Na2FeAlO4 (Pc) / r2SCAN+U / MCIA on α-Al₂O₃(0001) (mismatch ≤ 2%) 237 Å² / film strain on (0001) sapphire in the best-matching simple epitaxial relationship 3.0 %